Calculations on the reaction O-H* + MoO2Cl2 → O-MoO2Cl* + HCl at a full inhibitor layer of methanesulfonic acid (bound by MeSO3H + OH* → CH3SO3* + H2O; 3.4 per nm²), less one molecule per cell, on amorphous SiO2 film surface with an areal OH density of 4.1/nm² (10 Pa gas pressure, 1.45 nm² cell) with transition-state theory on ωB97M-V//r²SCAN+rVV10 (remark: not checked against measurements; one patch of a glass that a learned potential made; the slab has a lower form; with estimated vibrations) yield a log10 of the net rate per site in s⁻¹, ignoring competing reactions (250 °C) of -2.7, a log10 of the net rate per site in s⁻¹, ignoring competing reactions (400 °C) of -2.4 and a log10 of the net rate per site in s⁻¹, ignoring competing reactions (550 °C) of -2.1.
Calculations on the reaction Hf(OtBu)4 → C16H35HfO4* + H* (by C-H scission; Hf(OtBu)4 = tetrakis(tert-butoxo)hafnium) at a full inhibitor layer of butanethiol (bound by BuSH → C4H9S* + ½ H2; 5.7 per nm²) on bare Ru(0001) slab (10 Pa gas pressure, 1.57 nm² cell) with transition-state theory on rev-vdW-DF2//r²SCAN+rVV10 (remark: not checked against measurements; from a constrained structure, not a true saddle; the final products' energy is unknown; the inhibitors move aside, over an unknown barrier; with estimated vibrations) yield a log10 of the net rate per site in s⁻¹, ignoring competing reactions (150 °C) of -57.4, a log10 of the net rate per site in s⁻¹, ignoring competing reactions (250 °C) of -47.5 and a log10 of the net rate per site in s⁻¹, ignoring competing reactions (350 °C) of -40.8.
With transition-state theory on ωB97M-V//r²SCAN+rVV10, we obtain for the reaction N-H* + MoO2(acac)2 → N-MoO2(acac)* + Hacac (MoO2(acac)2 = bis(acetylacetonato)dioxomolybdenum) at a full inhibitor layer of acetylacetone (enol) (bound by Hacac + NH2* → C5H7O2* + NH3; 3.4 per nm²), less one molecule per cell, on amorphous Si3N4 with 4.3 NH2 and 4.3 NH per nm² (1.16 nm² cell, gas at 10 Pa) (remark: not checked against measurements; crowded by its periodic images; its edge-sharing tetrahedra may be unusually reactive; one patch of a glass that a learned potential made; the slab has a lower form; with estimated vibrations) a log10 of the net rate per site in s⁻¹, ignoring competing reactions (150 °C) of -15.6, a log10 of the net rate per site in s⁻¹, ignoring competing reactions (250 °C) of -13.2 and a log10 of the net rate per site in s⁻¹, ignoring competing reactions (350 °C) of -11.6.
Calculations on the reaction O-H* + SiHCl3 → O-SiHCl2* + HCl on amorphous Al2O3 film surface with an areal OH density of 7.2/nm² (10 Pa gas pressure, 1.11 nm² cell) with transition-state theory on r²SCAN+rVV10 (remark: this method missed its lab check on sticking probabilities; includes a surface proton's move; one patch of a glass that a learned potential made; other bonds change too; the slab has a lower form) yield a log10 of the net rate per site in s⁻¹, ignoring competing reactions (150 °C) of 4.3, a log10 of the net rate per site in s⁻¹, ignoring competing reactions (250 °C) of 4.3, a log10 of the net rate per site in s⁻¹, ignoring competing reactions (350 °C) of 4.2 and a log10 of the net rate per site in s⁻¹, ignoring competing reactions (450 °C) of 4.2.
Calculations on the reaction Hf(NMe2)4 → C8H23HfN4* + H* (by C-H scission; Hf(NMe2)4 = tetrakis(dimethylamido)hafnium) at a full inhibitor layer of iodoethane (bound by EtI → C2H5* + I*; 2.7 per nm²), less one molecule per cell, on bare Cu(111) slab (10 Pa gas pressure, 1.48 nm² cell) with transition-state theory on optB88-vdW//r²SCAN+rVV10 (remark: not checked against measurements; an unconfirmed saddle; assumes that the H is carried off; with estimated vibrations) yield a log10 of the net rate per site in s⁻¹, ignoring competing reactions (150 °C) of -1.0, a log10 of the net rate per site in s⁻¹, ignoring competing reactions (250 °C) of -1.8 and a log10 of the net rate per site in s⁻¹, ignoring competing reactions (350 °C) of -2.4.